crystal	case	theory	remark	result
SiO2(101) surface (α-cristobalite) bearing 4.9 OH/nm² as single silanols	reaction O-Mn(EtCp)* + HCOOH → O-Mn(O2CH)* + EtCpH (co-reactant's ligand exchange; following O-H* + Mn(EtCp)2 → O-Mn(EtCp)* + EtCpH; the grafted Mn is bonded to one O and one OH of the surface), surface cell area 1.63 nm²	RPBE//r2SCAN+rVV10	not checked against measurements	binding energy before reaction (negative if bound) -0.19 eV; energy of reaction between isolated reactants and isolated products -0.70 eV; product-complex energy relative to the separated reactants (products adsorbed, not yet desorbed) -0.83 eV; desorption energy of the gas-phase product 0.13 eV
baddeleyite-type HfO2	N_O-Ta_Hf associate, charge +1, spin 1/2, on the O site with 3 Hf at a mean 2.08 Å, about C1 symmetry, nucleus: O with 3 Hf at 2.03 to 2.16 Å, 2.8 Å from the atom with the most spin	HSE06	this charge is never the stable one	¹⁷O Fermi contact term -9.57 MHz; ¹⁷O anisotropic hfi parameter (A∥ − a)/2 -4.83 MHz; ¹⁷O NQCC 0.90 MHz; asymmetry parameter of the electric-field-gradient (EFG) tensor 0.87; N↑ − N↓ in the atom's Voronoi cell 0.028 electrons; site-projected net spin of s character (PAW sphere) 0.001 electrons